With r2SCAN meta-GGA, we obtain for the 60 Zn atoms in a-GaZnO (Ga:Zn = 1:5) (defect-free, quenched sample 6) (remark: not checked against measurements; a learned potential made the glass) an initial-state Zn 1s XPS shift (std. dev. over atoms) of 0.23 eV, a minimum initial-state ΔBE(Zn 1s) referenced to the average BE of -0.45 eV and a highest initial-state Zn 1s binding energy minus the mean for the same atoms of 0.60 eV.